## monoclinic PdS2O7 (P2_1/c, no. 14)
r2SCAN results
O a-axis RMS displacement at 298 K: 0.122 Å
rms vibrational amplitude of O in the b direction at 298 K: 0.121 Å
√⟨u_c²⟩ of O at 298 K: 0.122 Å

## margarite (CaAl4Si2O10(OH)2), electron carriers
r²SCAN + SOC results
Seebeck coefficient at 600 K and a carrier concentration of 1e+18 cm⁻³: -477 uV/K
Seebeck coefficient at 600 K and a carrier concentration of 1e+19 cm⁻³: -282 uV/K
Seebeck coefficient at 600 K and a carrier concentration of 1e+20 cm⁻³: -111 uV/K

## Ta2Co2In (P4/mbm)
r²SCAN + SOC results
magnetocrystalline anisotropy coefficient: 0.81 MJ/m³
magnetocrystalline anisotropy energy: 0.19 meV per magnetic atom

## LaAlO3 (11-20) [R-3c]/PbSe (110) [Fm-3m] interface
r²SCAN+rVV10 with HSE06 band edges results
remark: this method missed its lab check
CBO (LaAlO3 relative to PbSe): 2.43 eV